Calculated properties

With AM05, we obtain for Cu3Ta (Fm-3m) a density of states within about 0.2 eV of the Fermi level of 0.362 states/eV per atom and a mean Fermi velocity of 4.627 10⁵ m/s. Calculations on Ni3PtSi2 (P-6m2) (at 4.5 GPa) with WC yield a density of states within about 0.2 eV of the Fermi level of 0.549 states/eV per atom.